Calculated properties

Calculations on monoclinic Mo3S7 in C2 with r2SCAN+rVV10 yield a computed band gap of 1.07 eV. With r²SCAN, we obtain for monoclinic Gd3RuO6 in P2_1/c an E_form of -2.94 eV/atom.